Calculated properties

optB88-vdW//rev-vdW-DF2 run on reaction Ru(acac)2(CO)2* → Ru(acac)(CO)2* + acac* on Ru(0001) precovered with 1.3 acac per nm², 1.59 nm² cell, acac: acetylacetonate (remark: the same calculation in rev-vdW-DF2 missed its lab check on clean surfaces' barriers; the barrier may be too high, as the path starts above the reactants' lowest state; the saddle is mainly another motion than the bond's breaking; the clean surface's value is doubtful) finished: energy of the transition state less that on the clean surface, both relative to the gas = 0.28 eV